Calculated properties

Task: estimate the PBE result for Pb substituting for Bi in a sheet of BiSbSTe2 (1 in 4) (remark: doubtful: the moment doesn't fit the electron count, so bands are partly filled on this k-mesh).
Answer: cell spin magnetic moment 0.727 μB and maximum spin magnetic moment on a single atom 0.063 μB

Q: What does r2SCAN+rVV10 give for a 2D sheet of Sn₂SSe₃ in No. 6 (1 ML)?
A: The calculated band gap is 1.1 eV.

Task: estimate the LDA result for a (100)-oriented surface of TiAg in No. 129 (film thickness 8.5 Å).
Answer: DOS within ~0.2 eV of EF 0.831 states/eV per atom

Q: What does PBE give for a (100)-oriented surface of YSc₅N₆ in No. 12 (film thickness 14.6 Å)?
A: The ionization potential is 3.4 eV.